Q: What does OrbMol (a learned potential, on PBE0 structures) give for the insertion of SiHF into H3Si-OH?
A: The complex binding energy is 54.75 kJ/mol, the ΔE‡_ins is -11.05 kJ/mol and the ΔEr is -197.70 kJ/mol.

Task: estimate the r²SCAN result for the Ru bicrystal boundary on (202̄1).
Answer: grain boundary excess energy 1.01 J/m2, GB expansion eGB 0.103 Å and specific resistance AR 0.4794 fΩ m²

Q: What does PET-MAD (a learned potential) give for a Σ7(123) grain boundary in Ir with Cl in hole 1?
A: The ΔE_seg per defect is -1.63 eV and the GB expansion eGB is 1.22 Å.

Task: estimate the r²SCAN result for a Σ7 twist (111) grain boundary in Cu with its roomy atom taken out, in a 2-fold cell.
Answer: ΔE_seg per defect -0.553 eV, grain boundary excess energy 0.537 J/m2, GB expansion eGB 0.206 Å and specific resistance AR 0.1321 fΩ m²

Q: What does PET-MAD (a learned potential) give for Se migration along Si³⁺-O-Si⁴⁺ at the Si(001)/SiO₂ interface (model A, across site 12, Si-O-Si angle 140°)?
A: The final-state energy relative to the initial state of the hop is 0.0764 eV and the activation energy for migration is 1.39 eV.

Q: What does a tunnelling model on r2SCAN (VASP, relaxed) give for Ga for Si in the film (site 8, with 6 Ti and 2 Si as neighbours) at a contact of amorphous Ti0.50(Si,Ge)0.50 on Si0.5Ge0.5, sample 4?
A: The log10 of the specific contact resistance in Ω cm² is -9.02.

Task: estimate the r2SCAN (VASP, relaxed) result for O migration along the Si⁰–Si²⁺–O path at the Si(001)/SiO₂ interface under +3.0% strain (model A, entry 30, Si–Si bond length 2.39 Å, Si–O–Si angle 141°).
Answer: final-state energy relative to the initial state of the hop 5.08 eV and activation energy for migration 5.18 eV

Q: What does a tunnelling model on r2SCAN (VASP, relaxed, k points: 4) give for B for Si in plane 4 (site 1, with 4 Si as neighbours) at a contact of amorphous Ti0.50Si0.50 on Si, sample 6?
A: The log10 of the specific contact resistance in Ω cm² is -9.31.